We ran r2SCAN+rVV10 with HSE06 band edges on As on Ga's site in zinc-blende GaSb [F-43m] (remark: a further charge may be stable) and found that its lowest stable charge is 0.00 e.
We ran DD-RSH-CAM on the $\mathrm{Zr_{Mo}}$ defect in 2H-MoSe$_2$ and found that its lowest stable charge is -2 e.
We ran r2SCAN with HSE06 band edges on the $\mathrm{Si_{Pb}}$ defect in tetragonal PbTiO$_3$ [P4mm, no. 99] (remark: a lower state may be missing) and found that its lowest stable charge is 0.00 e.
We ran DD-RSH-CAM on the $\mathrm{Al_{i}}$ defect in ferroelectric LiNbO$_3$ (remark: a lower state may be missing; a further charge may be stable; this method missed its lab check) and found that its lowest stable charge is 0.00 e.
We ran HSE06 on the $\mathrm{Pt_{Zr}}$ defect in polar orthorhombic ZrO$_2$ (remark: a further charge may be stable) and found that its lowest stable charge is -4 e.
We ran DD-RSH-CAM on Re on In's site in zinc-blende InAs [F-43m] (remark: this method missed its lab check) and found that its lowest stable charge is 0.00 e.
We ran HSE06 on Mo on La's site in hexagonal La2O3 [P-3m1] and found that its lowest stable charge is -2 e.
We ran DD-RSH-CAM on the $\mathrm{Zn_{Sr}}$ defect in cubic SrTiO$_3$ and found that its lowest stable charge is 0.00 e.
We ran DD-RSH-CAM on interstitial Ta in β-Si3N4 [P63/m] (remark: a lower state may be missing; this method missed its lab check) and found that its lowest stable charge is -1 e.
We ran r2SCAN with HSE06 band edges on Ru on Ga's site in wurtzite GaN [P63mc] (remark: a further charge may be stable) and found that its lowest stable charge is 0.00 e.
When the $\mathrm{Ta_{Sb}}$ defect in rhombohedral Sb$_2$Te$_3$ [R$\bar{3}$m, no. 166] is calculated with HSE06 (remark: a further charge may be stable; this method missed its lab check), the lowest stable charge is 0.00 e.
When the $\mathrm{As_{i}}$ defect in anosovite-type Ta$_3$N$_5$ is calculated with DD-RSH-CAM (remark: a lower state may be missing; a further charge may be stable; a charge may not be stable; this method missed its lab check), the lowest stable charge is -1 e.
We ran DD-RSH-CAM on the $\mathrm{Ti_{i}}$ defect in GeSi$_3$ [P$\bar{4}$m2, no. 115] (ordered phase of the alloy) (remark: a lower state may be missing; this method missed its lab check) and found that its lowest stable charge is 0.00 e.
When Cr on C's site in 3C-SiC [F-43m] is calculated with HSE06 (remark: this method missed its lab check), the lowest stable charge is 0.00 e.
We ran HSE06 on O on C's site in C [Fd-3m] (remark: a charge may not be stable) and found that its lowest stable charge is -2 e.
When P on Sb's site in orthorhombic Sb2Se3 [Pnma] (on the 4c site with 6 Se neighbours at a mean 2.95 Å) is calculated with HSE06 (remark: a charge may not be stable; a further charge may be stable), the lowest stable charge is -2 e.
When Fe on Mo's site in 3R-MoS2 [R3m] is calculated with DD-RSH-CAM (remark: a charge may not be stable; this method missed its lab check), the lowest stable charge is -3 e.
When Ga on Dy's site in Dy2O3 [Ia-3] (on the 8a site with 6 O neighbours at a mean 2.28 Å) is calculated with DD-RSH-CAM (remark: a further charge may be stable), the lowest stable charge is -2 e.
When interstitial Ti in monoclinic HfO2 [P21/c] is calculated with HSE06 (remark: a lower state may be missing; a charge may not be stable; this method missed its lab check), the lowest stable charge is -2 e.
When the $\mathrm{Sn_{Ta}}$ defect in ferroelectric LiTaO$_3$ [R3c, no. 161] is calculated with DD-RSH-CAM (remark: this method missed its lab check), the lowest stable charge is -1 e.
When the $\mathrm{As_{N}}$ defect in w-AlN is calculated with HSE06 (remark: a further charge may be stable), the lowest stable charge is 0.00 e.
We ran r2SCAN with HSE06 band edges on the $\mathrm{Mg_{Y}}$ defect in rhombohedral YOF [R$\bar{3}$m, no. 166] (remark: this method missed its lab check) and found that its lowest stable charge is -1 e.
We ran DD-RSH-CAM on the $\mathrm{As_{i}}$ defect in zinc-blende GaP (remark: a lower state may be missing; a further charge may be stable; this method missed its lab check) and found that its lowest stable charge is -1 e.
We ran r2SCAN with HSE06 band edges on the $\mathrm{Cl_{F}}$ defect in tetragonal MgF$_2$ (remark: a further charge may be stable) and found that its lowest stable charge is 0.00 e.